We ran r2SCAN on tetragonal Pd$_{5}$TlP (No. 123) and found that its ΔH$_{f}$ is -0.45 eV atom⁻¹.
When Sr4Cl5F3 (Pm) is calculated with r2SCAN, the volume per atom is 21.6 Å^3/atom.
We ran r2SCAN on hexagonal Hf$_{3}$AlB$_{4}$ (No. 187) and found that its electrical resistivity of a square nanowire 8 nm wide at 300 K (r2SCAN) is 32.2 μΩ-cm.
When tetragonal Cu$_{2}$ICl (No. 122) is calculated with r2SCAN+rVV10, averaged at 300 K, the average hole effective mass is 1.42 m_e.
We ran r2SCAN on Zr3Ir (I-42m) and found that its total magnetic moment per atom is 0.06 Bohr magnetons per atom.
When orthorhombic P$_{2}$O$_{3}$ (No. 43) is calculated with HSE06, the total magnetic moment per atom is 0.00 Bohr magnetons per atom.
When orthorhombic TlGaO$_{2}$ (No. 46) is calculated with r2SCAN, the volume per atom is 15.7 Å^3/atom.
When cubic HI (No. 198) is calculated with r2SCAN+rVV10, the total magnetic moment per atom is 0.00 Bohr magnetons per atom.